Calculated properties

* hexagonal TaZrN2 (space group P-6m2): DFT-PBEsol electronic density of states near the Fermi level (within about 0.2 eV) 0.472 states/eV per atom, mean magnitude of the group velocity on the Fermi surface 3.464 10⁵ m/s